Calculated properties

CuIn2Se3Br in P1, +2% uniaxial strain along [100] / PBEsol / electron effective mass m*: 0.16 m_e
SnPbSSe, two-dimensional (2D) nanosheet, +1.5% in-plane biaxial strain / GLLB-SC (remark: doubtful) / electron effective mass m*: 0.21 m_e